Calculated properties

When Zn at the coincidence interface of Rh(111) with Si-terminated 3C-SiC(111) (one solute atom per 0.75 nm², matched at 4:3 surface cells, rotated by 30°, SiC strained by 0.7% and 0.7%) is calculated with r2SCAN (remark: not checked against measurements; an idealized interface, with no sites tried inside the SiC; the conductor would break within itself first; includes a transfer of charge that parted faces wouldn't have), the free-surface segregation energy from a substitutional site in bulk Rh (negative if bound) (solute on the SiC fracture surface) is -0.03 eV.

When an extra Au atom in amorphous HfO2 (charge 0, mean over cells' lowest sites) is calculated with HSE06 on r²SCAN geometries (remark: not checked against measurements; a learned potential made the glass), the solution energy (against a free Au atom) is 0.21 eV.

We ran r²SCAN with semicore states on an O atom (bonded to 1 In and 2 Ga at 1.87 to 2.16 Å) in amorphous multicomponent oxide with In, Ga and Zn cations in a mole ratio of 3:2:1 (quenched structure 3, no defects) (remark: such values missed their lab check; a learned potential made the glass) and found that its quadrupole coupling C_Q of ¹⁷O is 5.38 MHz.

When P42/nmc tetragonal HfO2, Lu on 6.25% of cation sites, compensating O vacancies on 1.56% of O sites (film constrained in plane to the (001) net of the polar phase, biaxially strained by -2%, own lowest-energy orientation, alloy modeled by one Hf30Lu2O63 SQS) is calculated with r2SCAN (remark: the same calculation in r2SCAN+rVV10 missed its lab check), the energy relative to the polar Pca21 film is 45.0 meV per formula unit.